Calculations on Pd2LaSb2(100) (P4/nmm, #129) (7.0 Å thick film) with r2SCAN yield a mean nearest-neighbour (NN) spacing of 2.757 angstrom, a height difference between the highest and lowest nuclei in the film of 5.359 angstrom and a shortest interatomic distance d_min of 2.550 angstrom.
With r2SCAN, we obtain for a Pd dopant on an Au site (2-fold site) in Au2P3 (C2/m, #12) (1 out of 12) a lattice constant a of 5.881 angstrom, a unit cell dimension b of 14.53 angstrom, a c of 4.662 angstrom, a ⟨d⟩ from the doped site to its 2 NNs of 2.319 angstrom and a relative change in mean atomic volume of -1.886 %.